Simulation summary

gallium(II) sulfide (0001) (P6_3/mmc) grown on LiC (011) (Immm)
functional: r2SCAN+rVV10 with HSE06 band edges
valence-band edge of the film above that of the substrate: 0.0242 eV
conduction-band edge of the film above that of the substrate: -2.34 eV

rubidium fluoride (100) (Fm-3m) grown on InGaN2 (100) (Pmc2_1) [wurtzite (11-20)]
functional: r2SCAN+rVV10 with HSE06 band edges
valence-band edge of the film above that of the substrate: -4.67 eV
conduction-band edge of the film above that of the substrate: 1.48 eV

indium arsenide (110) (F-43m) with a ruthenium dioxide (100) (P4_2/mnm) overlayer
functional: r2SCAN+rVV10
remark: this method failed a lab check: work of separation
W_sep: 1.16 J/m²

calcium oxide (100) (Fm-3m) grown on indium germanate (110) (C2/m), fit 2
functional: r2SCAN+rVV10 with HSE06 band edges
valence-band edge of the film above that of the substrate: 1.19 eV
conduction-band edge of the film above that of the substrate: 2.63 eV

I4/mmm Gd2BiO2(001) on Fm-3m MgO(100), fit 2
functional: r2SCAN+rVV10
shortest distance across the interface: 3.31 angstrom
interfacial dipole shift: 0.389 eV

CdIn2GeN4 (Pmn2_1, No. 31), (110) face
functional: DFT-r2SCAN
E_surf: 1.4 J/m²

dinickel germanide/cadmium selenide (0001)
functional: DFT-r2SCAN
interface energy: 1.13 J/m²

HgZnSnO4 (P4_122, No. 91)
functional: DFT-r2SCAN
volumetric mass density: 8.10 g/cm^3
decomposition energy (negative if stable): 44 meV per atom
E_coh: 3.67 eV per atom